Calculated properties

Compound, Symmetry, Theory, Result
Sr2ScAg3Sb4, P-4m2, r²SCAN+rVV10, Vzz at the Sr nucleus 0.31 ×10²¹ V/m²; (Vxx − Vyy)/Vzz at the Sr site 0.70; abs(CQ) for Sr 2.27 MHz; highest-frequency Sr NQR line 0.363 MHz; Vzz at the Sc nucleus -0.34 ×10²¹ V/m²; (Vxx − Vyy)/Vzz at the Sc site 0.00
LaY2S4, "Cmcm, no. 63", r²SCAN, NN Y–S separation 2.69 Å; NN La–S separation 2.89 Å
CsRbVSe3, C2/m, r²SCAN+rVV10, mean Bader charge on cesium atoms 0.80 e; mean Bader charge on rubidium atoms 0.82 e; mean Bader charge on vanadium atoms 1.38 e; mean Bader charge on selenium atoms -1.00 e
Ba2SrWO6, "I4/m, no. 87", r²SCAN, electron effective mass m* 0.88 m₀